Compound & Theory & d(P-F) to the leaving ligand in the reactant [Å] & Total Wiberg-Mayer bond order to the leaving ligand & Relaxed force constant of the bond that breaks [N/m] & sum of Bader atomic charges over the leaving ligand in the reactant [e] & Vertical electronic dissociation energy (unrelaxed fragments) [kJ/mol] \\
\hline
gas-phase reaction PF3 → PF2 + F & PBE0-D3(BJ) & 1.573 & 0.74 & 513 & -0.81 & 534 \\